First-principles data

Q: What does HISS give for a (110) slab of Sr₂Au₂Bi (about 14 Å thick (on the ordered crystal's own axes), with Ba for the outermost Sr) (remark: doubtful)?
A: The work function is 1.91 eV.

Task: estimate the PBEsol result for Sc2Pt3Sn in P-3m1.
Answer: lowest optical phonon at the zone centre (negative if imaginary) 12.58 cm⁻¹

Task: estimate the GW (G₀W₀@PBEsol) result for a free-standing 2D crystal of ordered GaSe₀.₅S₀.₅ in P2/m, no. 10 (2 layers).
Answer: computed smallest direct gap 3.019 eV

Q: What does PBEsol give for neutral antisite selenium on the tellurium sublattice (site 6 of 7) in SnGe₇SeTe₇ in P1, no. 1 (32-atom cell, from the pure elements)?
A: The defect formation energy is -0.21 eV.

Q: What does PBEsol give for Mg₂AgAlSe₄ in I4̄2m, no. 121?
A: The energy of formation is -0.90 eV per atom.

Q: What does PBEsol give for La₂AlSi in Pmc2₁, no. 26?
A: The energy of formation is -0.58 eV per atom.

Task: estimate the PBEsol result for a (110)-oriented surface of Ca₃Mg₂Al in P4/mmm, no. 123 (10.8 Å film).
Answer: computed band gap 0.00 eV

Q: What does SevenNet-0 (machine-learned potential) give for rhenium replacing aluminum in chalcopyrite CuAlTe₂ (1 in 8)?
A: The substitution energy is 2.83 eV.

Task: estimate the HSE06 result for Fe₇GaN₂ in Fm3̄m, no. 225.
Answer: largest spin moment on one atom 3.214 μB

Task: estimate the r2SCAN+SOC result for a (110)-oriented surface of Sc₅Bi₄Se in I4/mmm, no. 139 (11.7 Å film) (remark: doubtful: it includes the strain energy of another functional's geometry).
Answer: surface energy 0.44 J/m²

Task: estimate the HISS result for a (112̄0)-oriented surface of Ge₅SSe₃Te in R3m, no. 160 (7.9 Å film).
Answer: ionization potential 5.36 eV

Task: estimate the PBEsol result for neutral interstitial oxygen in Zr₅N₂ in P1̄, no. 2 (28-atom cell, N-rich).
Answer: defect formation energy -5.40 eV

Task: estimate the PBEsol result for titanium replacing antimony (site 2 of 4) in a sheet of In₂Sb₄Se₄Te₅ (1 in 8) (remark: doubtful).
Answer: work function 4.52 eV

Q: What does HSE06 give for a (110) slab of PdAl (about 10 Å thick, with Zn for the outermost Al)?
A: The computed band gap is 0.00 eV.

Task: estimate the rev-vdW-DF2 result for Mg substituting for Bi in La2BiO2 in I4/mmm (20% Mg).
Answer: density of states within about 0.4 eV of the Fermi level 0.229 states/eV per atom

Q: What does r2SCAN give for carbon replacing nitrogen (site 4 of 4) in Mo₇RuN₈ in P3m1, no. 156 (1 in 16)?
A: The density of states within about 0.4 eV of the Fermi level is 0.377 states/eV per atom.

Q: What does HSE06 give for a (100)-oriented surface of CaAu₂GaAl in P4/nmm, no. 129 (4.3 Å film) (remark: doubtful: it includes the strain energy of another functional's geometry)?
A: The surface energy is 0.88 J/m².

Task: estimate the r2SCAN result for bismuth replacing germanium in Sc₄Rh₇Ge₆ in Im3̄m, no. 229 (8.33% Bi).
Answer: density of states within about 0.4 eV of the Fermi level 0.396 states/eV per atom

Task: estimate the HSE06 result for the (11-20) surface of PrAlH6 in R-3m (15.7 Å film).
Answer: net moment 0.25 μB per atom

Task: estimate the HSE06 result for a (11-20) film of LiBr (about 8 Å thick, with I for the outermost Br).
Answer: electron affinity 1.96 eV

Task: estimate the PBEsol result for InAl₅As₂Sb₄ in P3m1, no. 156.
Answer: computed gap between filled and empty levels 0.000 eV

Q: What does r2SCAN give for the neutral potassium vacancy in K₂NaIrCl₆ in I4/m, no. 87 (30-atom cell)?
A: The computed widest gap near the Fermi level is 1.932 eV and the computed gap between filled and empty levels is 0.000 eV.

Task: estimate the r2SCAN result for La2RuPd in Fm-3m.
Answer: volume 23.4 Å³ per atom

Task: estimate the SevenNet-l3i5 (machine-learned potential) result for ScIn₅Sb₂Te₄ in P1, no. 1.
Answer: volume 29.9 Å³ per atom